DFT results

crystal & method & shortest centre–ligand La–Si bond length [Å] & longest center-to-ligand La-Si distance [Å] & IAO atomic charge at the La centre [e] & q(La) of the central atom from Bader analysis [e] & internuclear distance between the central atoms [Å] \\
\hline
gaseous [La(SiMe3)3]2 & PBE0-D3(BJ) & 2.970 & 3.192 & 0.48 & 1.49 & 3.068 \\